Calculated properties

amorphous InGaZnO4 (cooled at 3 K/ps), O atom (neighbours Ga at 1.87 Å (which has 5 O), Zn at 1.95 Å (4 O), In at 2.18 Å (6 O); 3.51 Å from the defect) at an O vacancy holding one H (charge -1; as H on metal; the missing O was bonded to 1 In, 1 Ga and 1 Zn; nearest metals In at 1.7 Å, Ga at 1.8 Å, Zn at 2.1 Å, Zn at 2.8 Å and Ga at 3.1 Å) / r²SCAN ΔSCF (remark: not checked against measurements; a learned potential made the glass; metals trap two of the electrons, and in HSE06 such forms are almost never as stable as charge +1; without the cell's charged background, about 0.2 eV higher per unit of positive charge) / O 1s core-level shift (CLS) from the mean O binding energy in the pristine film -0.37 eV
amorphous Ga2O3, O atom (neighbours Ga at 1.87 Å (which has 5 O), Ga at 1.89 Å (5 O), Ga at 1.89 Å (4 O); 2.71 Å from the defect) at an O vacancy (charge +2; the missing O was bonded to 3 Ga; nearest metals Ga at 1.9 Å, Ga at 2.1 Å, Ga at 2.3 Å, Ga at 3.0 Å and Ga at 3.1 Å) / HSE06 ΔSCF on r²SCAN geometries (remark: not checked against measurements; a learned potential made the glass; includes a lasting rearrangement of the glass; without the cell's charged background, about 0.2 eV higher per unit of positive charge) / O 1s core-level shift (CLS) from the mean O binding energy in the pristine film 0.26 eV
clean copper (111) surface, RuO4 adsorbed on a full inhibitor layer of diethyl sulfide (bound by Et2S → C4H9S* + ½ H2; 2.7 per nm²), surface cell area 1.48 nm² / r²SCAN+rVV10 (remark: not checked against measurements; the inhibitors move aside, over an unknown barrier) / molecular ΔE_ads (negative for binding) -3.73 eV
Ga-Zn-O in the amorphous phase (Ga:Zn at. ratio 1:5), O atom (bonded to 4 Zn; 3.76 Å from the defect) at interstitial H (charge -1; as a hydroxyl; nearest metals Zn at 2.4 Å, Zn at 2.4 Å, Zn at 2.6 Å, Zn at 2.6 Å and Zn at 3.3 Å) / r2SCAN (remark: such values missed their lab check; a learned potential made the glass; it may ionize in a larger cell; metals trap two of the electrons, and in HSE06 such forms are almost never as stable as charge +1; includes a lasting rearrangement of the glass) / NQCC C_Q for ¹⁷O -0.55 MHz / asymmetry parameter of the nuclear quadrupole interaction 0.84
hydrogenated amorphous silicon carbide (SiC:H) with 42% H (modelled as Si40C44H60), reaction Si-Si + H2O → Si-OH + H-Si of one molecule with one Si-Si bond, at one 2.31 Å bond picked as typical, with the attacked Si bonded to 1 H, 2 C and 1 Si, and the leaving Si to 2 C and 2 Si at angles of 103°, 113° and 114° to the bond / PBE0-D3(BJ) on r²SCAN+rVV10 geometries (remark: not checked against measurements; the glass is a bond-switching model) / initial-state energy (molecule next to the bond) referenced to the free gas and the bare glass -0.23 eV
Si3N4 with an overlayer of SiO2, Si atom (bonded to 4 O at 1.61 to 1.63 Å; 5.8 Å into the amorphous SiO2 from the interface) in a stack / HSE06 (remark: one small model of the interface) / silicon partial atomic charge (IAO scheme, ground state) 1.84 e
wurtzite ZnO, (0001) film at +2% biaxial strain, single domain / r²SCAN+rVV10 (remark: not checked against measurements) / e33 1.63 C/m² / e31 -0.51 C/m² / e15 -0.45 C/m² / e31,f piezoelectric coefficient of a substrate-clamped film -1.50 C/m²
titanium disilicide (space group Fddd), Al substituting for Ti at the (001) stacking fault, 1/4[110] shift, indexed in the cell with c > a > b / r2SCAN / Bader charge of Al at the site nearest the fault plane 1.81 e / nearest-neighbour distance of Al at the site closest to the fault plane 2.608 angstrom / net atomic charge of Al from Bader analysis, far from the fault 1.90 e / shortest bond length of Al in the bulk-like region away from the fault 2.592 angstrom / relaxation volume Ω_rel in the bulk-like region distant from the fault 1.0 Å³
reaction Ru(cymene)* + O* → Ru(cyclo[C(CH(CH2)(CH3))CHCHC(CH3)CHCH])* + OH* on Ru(10-15), cymene: p-cymene / rev-vdW-DF2 (remark: this method puts whole depositions too far uphill) / reaction energy relative to isolated adsorbed species, without coadsorbate interactions 0.03 eV
gaseous OsMe4⁻, doublet, anion of: tetramethylosmium / ωB97X-D3(BJ) / vibrational zero-point energy 3.793 eV
bare W(110), reaction SiMe3(OMe) → C4H11OSi* + H* (by C-H scission; SiMe3(OMe) = methoxytrimethylsilane), 1.13 nm² cell, gas at 10 Pa / transition-state theory on r²SCAN+rVV10 (remark: this method missed its lab check on sticking probabilities) / Arrhenius activation energy E_a with the adsorbed state as initial state, T = 250 °C 0.22 eV / log10(A / s⁻¹) for the reaction from the adsorbed state at 250 °C 12.4 / log10[k(250 °C)/s⁻¹] for the adsorbed precursor state reacting 10.4 / log k_b (base 10, backward reaction, s⁻¹) at 250 °C -1.9 / lg of the reactive collision probability at the surface at 250 °C 0.0
NO adsorbed on hydroxylated monoclinic ZrO2(-111), with 4.5 bridging OH per nm², coverage 0.75 per nm², intact / ωB97M-V//r²SCAN+rVV10 (remark: not checked against measurements) / adsorption energy, negative when adsorption is favourable -0.39 eV
gaseous Ge(OH)(OtBu), name: (tert-butoxo)(hydroxo)germanium / PBE0-D3(BJ)//ωB97X-D3(BJ) (remark: not checked against measurements) / vertical ionization potential 9.16 eV / adiabatic ionization energy 8.82 eV / EA (adiabatic) 0.23 eV / E(neutral) − E(anion) at the anion's equilibrium geometry 0.64 eV
adsorbed RhCl(PF3) on Rh(111) with preadsorbed Cl at 6.0 atoms/nm², supercell area of 1.01 nm² / r²SCAN+rVV10//rev-vdW-DF2 (remark: the same calculation in rev-vdW-DF2 missed its lab check on clean surfaces; the layer rearranges into a higher form than its reference, and a lower one may exist; an adsorbed state may be short-lived; the slab's lower magnetic state isn't used) / formation energy with Rh(s), HCl(g), HF(g), PH3(g) and H2(g) as reference species -2.26 eV / change in adsorption energy relative to the clean surface (positive = weaker binding) 1.60 eV
gas-phase dissociative ionization e⁻ + SnH2(thf) → SnH2⁺ (as loosely held pieces) + THF + 2 e⁻, thf: tetrahydrofuran / ωB97M-V//ωB97X-D3(BJ) (remark: not checked against measurements) / minimum energy thermochemically required for the reaction at 0 K 8.43 eV
RhF* → Rh* + F* step on Si-terminated RhSi(011), a MnP-type structure indexed with b < a < c / harmonic transition-state theory on rev-vdW-DF2 (remark: this method missed its lab check on barriers; a bond is so stretched that an adsorbate may be little more than its pieces) / log10 of the rate constant of the forward reaction in s⁻¹ at 200 °C 10.0 / log10 of the rate constant of the forward reaction in s⁻¹ at 300 °C 10.4 / log10 of the rate constant of the forward reaction in s⁻¹ at 400 °C 10.7
a-In–Ga–Zn–O with cation ratio In:Ga:Zn = 2:2:1, Ga atom (bonded to 4 O; 2.39 Å from the defect) at interstitial H (charge -1; as a hydroxyl; nearest metals Zn at 2.3 Å, Ga at 2.4 Å, Ga at 2.4 Å, In at 2.8 Å and In at 2.9 Å) / HSE06 on r²SCAN geometries (remark: such values missed their lab check; a learned potential made the glass; it may ionize in a larger cell; metals trap two of the electrons, and in HSE06 such forms are almost never as stable as charge +1) / gallium-71 quadrupolar coupling C_Q -17.2 MHz
LaBr2(NH2) → LaBr2 + NH2 (gas phase) / B2GP-PLYP-D3(BJ)//ωB97X-D3(BJ) (remark: not checked against measurements) / dissociation energy at 0 K 4.12 eV
tantalum monophosphide (space group I41md), suspended (100)-oriented film, 0.66 nm in thickness,, number of atomic layers N = 4 / RPBE on rescaled r²SCAN geometries / density of states at the Fermi level 0.469 states/(eV atom)
beta-trisilicon tetranitride (space group P63/m), interstitial Ti atom (Ti(i)), total magnetic moment 2 μB for q = 0 and 1 μB for q = -1, metastable configuration at q = -1 / HISS (remark: one charge is never the lowest (negative U); such values missed their lab check) / FWHM at 0 K of the luminescence from hole capture by a centre of charge -1 0.51 eV
elementary step SiH3* → SiH2* + H* on the Ni-terminated (100) surface of δ-Ni2Si (axes b < a < c) / harmonic transition-state theory on rev-vdW-DF2 (remark: this method missed its lab check on barriers) / log10 of the rate constant of the forward reaction in s⁻¹ at 200 °C 9.9 / log10 of the rate constant of the forward reaction in s⁻¹ at 300 °C 10.5 / log10 of the rate constant of the forward reaction in s⁻¹ at 400 °C 11.0 / log10 of the reverse rate constant in s⁻¹ at 300 °C, per site at unit coverages 12.9
gaseous GeMe2I2, name: diiododimethylgermane / binary-encounter-Bethe (BEB) theory on Hartree-Fock orbitals with an ωB97M-V threshold (remark: not checked against measurements) / 70 eV total electron ionisation (EI) cross-section 19.1 Å² / 100 eV total electron ionisation (EI) cross-section 17.7 Å² / 200 eV total electron ionisation (EI) cross-section 13.1 Å² / 500 eV total electron ionisation (EI) cross-section 7.31 Å² / 1000 eV total electron ionisation (EI) cross-section 4.34 Å²
the gas-phase ion-pair formation e⁻ + HfCl3(OH) → HfCl2(OH)⁺ + Cl⁻ + e⁻ / ωB97M-V//ωB97X-D3(BJ) (remark: not checked against measurements) / minimum energy thermochemically required for the reaction at 0 K 9.03 eV
substrate-free 1L 2H-WSe2 containing an intralayer Mn interstitial / HSE06 (remark: the same atoms are lower as another defect; a hybrid suits the metal reservoir poorly; not checked against measurements) / formation energy of the neutral defect relative to α-Mn 3.87 eV